Computed values

Compound  Symmetry  Method  Result
Mg4RhIrSi2  No. 187  r2SCAN  σ_abs/V for a small spherical nanoparticle in water at λ = 400–700 nm 18 μm²/μm³; σ_abs/V for a small spherical nanoparticle in water at λ = 700–1350 nm 4.2 μm²/μm³
RbLi2NbS4  I-42m  r2SCAN+rVV10 shifted to the HSE06 gap  n∞ 2.22; ε_inf 4.91; refractive index at 589 nm 2.37; birefringence Δn at long wavelengths 0.026; birefringence at 589 nm 0.043; Abbe number (νd) 9.3